Calculated properties

PBEsol run on monoclinic YScNb2O8 (P2), neutral antisite Y on the Nb sublattice (6-fold site), 24-atom supercell, referenced to the pure elements finished: formation energy = 3.13 eV
r2SCAN+D3(BJ) run on trigonal HfPtSe2Te2 (P3m1), Bi atom occupying a Te lattice site (next to 3 Pt), substitution level 1/8 finished: substitution energy = 0.59 eV
revPBE run on half-Heusler NiMnSb (F-43m), neutral vacancy on the Ni sublattice, 24-site supercell finished: density of states within about 0.4 eV of the Fermi level = 0.337 states/eV per atom, spin polarisation near the Fermi level = 55.85 %, net spin moment of the cell = 32.16 μB, largest spin moment on one atom = 3.826 μB
PBE run on ordered Zr0.5Ti0.5Si, thin film exposing the (100) face, ca. 7 Å thick, in the ordered crystal's own setting finished: work function = 3.79 eV